| Crystal | Space group | Theory | Remark | Calculated band gap [eV] |
|---|---|---|---|---|
| Si2C2H | P-3m1, #164 | HSE | - | 2.55 |
| Al3MoO6 | R32, #155 | r2SCAN+U | - | 3.06 |
| ScTi6TaN8 | Fm-3m, #225 | revTPSS | - | 0.00 |
| Tm3AlO6 | P21/c, #14 | HSE | 4f levels left out | 6.92 |
| Cs16Ag7Bi8InBr48 | R-3, #148 | HSE | - | 1.95 |
| NaAlTe2 | I4/mcm | DD-RSH-CAM with spin-orbit coupling | - | 2.22 |
| BaLuAgSe3 | Cmcm, #63 | DD-r2SCANH with spin-orbit coupling | - | 2.37 |
| Mg4In34CrSnN40 | Pm, #6 | HSE | - | 0.90 |
| RbAl6Si2F27 | R32, #155 | HSE | - | 9.41 |
| Al31Ge2Sb15As16 | P1, #1 | HSEsol | - | 1.30 |
| Li2Zn3Sn2S8 | P-4, #81 | r²SCAN | - | 2.10 |
| Li2HgSiTe2S2 | C2 | r²SCAN | - | 1.45 |